First-principles data

monoclinic Pb₅Ge₆C in Pm was studied in LDA (remark: doubtful: it includes the strain energy of another functional's geometry), where its ΔEf equals 0.37 eV atom⁻¹.
cubic Zn₄P in Pm3̄m was studied in GGA-PBEsol, where its ΔEf equals 0.47 eV atom⁻¹.
rhombohedral Bi₂Sb₂Te₃ in R3̄m was studied in mBEEF (remark: doubtful: it includes the strain energy of another functional's geometry), where its ΔEf equals -0.07 eV atom⁻¹.
Within GGA-PBEsol, monoclinic Mg₃ZnSe₃Te in Pm is found to have a ΔEf of -0.99 eV atom⁻¹.
Within GGA-PBEsol, orthorhombic ZrTi₅AlP₂ in Amm2 is found to have a ΔEf of -0.73 eV atom⁻¹.
Cs2MgSi in Cmcm was studied in LDA (remark: doubtful: it includes the strain energy of another functional's geometry), where its ΔEf equals 0.00 eV atom⁻¹.
hexagonal MgZnGe in P6₃/mmc was studied in optB88-vdW, where its ΔEf equals -0.06 eV atom⁻¹.
rhombohedral CoZrO₃ in R3̄ was studied in rMS-RPBEl (remark: doubtful: it includes the strain energy of another functional's geometry), where its ΔEf equals -2.20 eV atom⁻¹.
Ni5BiIn9 in P31m was studied in r²SCAN, where its ΔEf equals -0.01 eV atom⁻¹.
Within HSE, tetragonal Nb₃Fe₂Ni in I4/mmm (remark: doubtful) is found to have a ΔEf of 0.09 eV atom⁻¹.
Within OFR2, rhombohedral IrSn in R3̄m is found to have a ΔEf of 0.09 eV atom⁻¹.
triclinic C₇H₁₀Se₅ in P1 was studied in r²SCAN (remark: doubtful: it includes the strain energy of another functional's geometry), where its ΔEf equals 0.07 eV atom⁻¹.